Task: estimate the PET-OMat-S (machine-learned potential) result for WRuIr2 [P4/mmm].
Answer: cell volume per atom 15 A^3/atom

Task: estimate the MACE-MPA-0 (machine-learned potential) result for HfRuCoZn [F-43m].
Answer: E_f -0.3 eV/atom

Task: estimate the DFT (PBEsol) result for SnPbCd₂SeTe₃ [Pm].
Answer: computed VBM–CBM gap 0.5 eV

Task: estimate the rev-vdW-DF2 result for Pb₂CaSbBr₂Cl [P4/mmm].
Answer: lowest optical-branch frequency at the BZ center (negative for an imaginary mode) 20.28 1/cm

Task: estimate the r2SCAN+D3(BJ) result for In₃GaTe₂SeS [Cm].
Answer: lattice constant a 17.90 Å, b-axis lattice constant 4.061 Å, cell length c 7.022 Å, crystal density 5.158 g/cc, nearest-neighbor distance averaged over all atoms 2.596 Å and angle between the a and c axes of the conventional cell 100.1 deg

Task: estimate the GFN1-xTB (tight binding) result for Pb₄SSe₂Te [P2/m] (+1.6% biaxial strain parallel to (001)).
Answer: total energy per atom referenced to zero strain 3.340 meV per atom and direction-averaged in-plane stress σip (positive for tension) 1.282 GPa

Task: estimate the r2SCAN meta-GGA result for Cu₆InSb [P6̄m2].
Answer: E_f 0.0 eV/atom

Q: What does r2SCAN meta-GGA give for ZrPdNiSn [F4̄3m]?
A: The cell volume per atom is 17 A^3/atom.